rhombohedral LaBiFe2O6 (R32, no. 155)
functional: MS-PBEl
remark: doubtful: the cell and its end members may not have kept one structure
LaFeO3–BiFeO3 mixing energy (R-3c endmembers as reference): -1.582 meV per atom